Calculated properties

Within r2SCAN with spin–orbit coupling, Cl₆HgTl₂Zr (#146) is found to have a bandgap (r2SCAN, SOC included) of 3.18 eV. Co₂PdZr₃ (#123) was studied in r2SCAN meta-GGA, where its Zr-4d N(EF) per eV per Zr atom equals 0.86, its Co-3d N(EF) per eV per Co atom equals 0.27 and its Pd-4d N(EF) per eV per Pd atom equals 0.28. Within r2SCAN+rVV10, BaH₄Se₃ (#26) is found to have an electron effective mass along b of 0.56 m_0, a me* along a of 0.69 m_0 and an effective electron mass in the c direction of 1.2 m_0. Within r2SCAN meta-GGA, MgGa4Al4 (I4/mmm) is found to have a distance between the nearest gallium and aluminum atoms of 2.79 angstrom and a distance between the nearest magnesium and gallium atoms of 2.80 angstrom.